Crystal	Symmetry	Case	Theory	Result
wurtzite AlN	P63mc	Co on Al's site, charge 0, spin 2, about Cs symmetry, nucleus: Al with 4 N at 1.88 to 1.90 Å, 3.09 Å from the atom with the most spin	r2SCAN on HSE06 geometries	²⁷Al nuclear quadrupole coupling constant (NQCC) 1.81 MHz; net unpaired spin inside the atomic Voronoi polyhedron 0.008 electrons
alpha-aluminum(III) oxide	R-3c	Nb_Al center, charge +1, spin 1/2, about C1 symmetry, nucleus: Al with 6 O at 1.84 to 1.98 Å, 3.29 Å from the atom with the most spin	HSE	²⁷Al nuclear quadrupole coupling constant (NQCC) 2.33 MHz; asymmetry parameter of the electric-field-gradient (EFG) tensor 0.61; net unpaired spin inside the atomic Voronoi polyhedron 0.005 electrons; local s-channel spin population (PAW-sphere projection) 0.002 electrons; p contribution to the site's PAW-sphere spin magnetisation 0.002 electrons; integrated d spin density inside the atomic PAW sphere 0.001 electrons